First-principles data

## Al3N2P [P3m1], C substituting for N (site 4 of 4), 25% C
PBE results
electronic DOS in a window of about ±0.4 eV centered on the Fermi energy: 0.122 states/eV per atom

## Ta2ReRu(110) surface [Fm-3m], 9.0 Å film
PBEsol results
remark: doubtful: it includes the strain energy of another functional's geometry
E_surf: 2.86 J m⁻²

## MgIrAl2 [Fm-3m], Ni_Mg center, 1 in 8
PBE results
lattice constant a: 6.187 angstrom
average distance from the dopant site to its 8 nearest neighbors: 2.546 angstrom
ΔV/V (per-atom volumes): -1.243 %

## cubic Heusler Mn3Ge
PBEsol results
remark: doubtful
magnetization M: 0.26 μ_B/atom
observed: Mn3Ge (D0_22, I4/mmm): saturation moment per atom 0.23 μB (298 K, composition Mn3.4Ge)

## NaYAsBr(11-20) surface [R3m], 8.2 Å film
LDA results
E_surf: 0.78 J m⁻²

## SnBiSbTe4 [R3m], freestanding sheet, 1 layer
LDA results
ionisation energy: 5.14 eV

## SnPtS2TeSe, freestanding sheet
LAK results
remark: doubtful: it includes the strain energy of another functional's geometry
mixing energy relative to isostructural SnPtS2Se2 and SnPtS2Te2 sheets: -4.808 meV/atom

## MoSeTe, neutral Mo-on-Se antisite in a sheet, 36-atom cell, from the pure elements
PBEsol results
energy of formation: 5.46 eV

## ScAlN2(110) surface [P4/mmm], 4.3 Å film
PBEsol results
calculated energy gap: 1.04 eV

## PtNiCu2(010) surface [C2/m], 3.9 Å film
PBEsol results
E_surf: 2.30 J m⁻²

## Mg2CdZnO4 [P4mm], Sb_Zn center, 1 in 4
PBE results
lattice constant a: 3.109 angstrom
unit-cell parameter c: 9.805 angstrom
average distance from the dopant site to its 5 nearest neighbors: 2.235 angstrom
ΔV/V (per-atom volumes): 7.354 %

## LiSrCa3GaAs4 [Cm]
PET-OMat-S (machine-learned potential) results
VRH shear modulus G: 24.94 GPa
aggregate Young's modulus Y (VRH): 61.92 GPa
maximum phonon frequency at Γ (simulation cell): 458.7 cm⁻¹
excess enthalpy over a mechanical mixture of Cm LiCa4GaAs4 and Cm LiSr4GaAs4: -4.601 meV/atom